DFT results

Compound, Symmetry, Functional, Result, experimental value
hafnium zirconium niobium sulfide (Hf2ZrNbS8), P-4m2, PBEsol, crystallographic density Dx 5.713 g cm⁻³; average nearest-neighbor distance 2.506 Å; unit-cell edge length a 4.313 Å; lattice constant c 12.46 Å, -
copper tin oxide (CuSn5O6), Cm, PBE, crystallographic density Dx 5.539 g cm⁻³; average nearest-neighbor distance 2.129 Å; unit-cell edge length a 11.54 Å; cell length b 5.446 Å; lattice constant c 7.423 Å; conventional unit-cell parameter β 104.5 degrees, -
wurtzite GaSb, P6_3mc, PBE, crystallographic density Dx 5.313 g cm⁻³; average nearest-neighbor distance 2.686 Å; unit-cell edge length a 4.377 Å; lattice constant c 7.215 Å; average distance from the Ga site to its 4 nearest neighbors 2.689 Å, GaSb (F-43m): density 5.61 g/cm³ (300 K)
SrTiO2Se, Pmm2, LDA, crystallographic density Dx 4.908 g cm⁻³; average nearest-neighbor distance 2.158 Å; cell length b 4.804 Å; average distance from the Sr site to its 2 nearest neighbors 2.946 Å, -